[vdW-DF-cx] Cd5SSeTe3 (space group Cm): V/N = 30.9 Å^3/atom